Computed values

Task: estimate the r²SCAN+rVV10 result for the neutral Cd vacancy (V_Cd) in Cd2Be3Se4S (P21) (Cd-rich).
Answer: formation enthalpy 3.68 eV

Task: estimate the r²SCAN+U result for a neutral O vacancy in NiHf(BO3)2 (R-3) (O-rich).
Answer: formation enthalpy 6.87 eV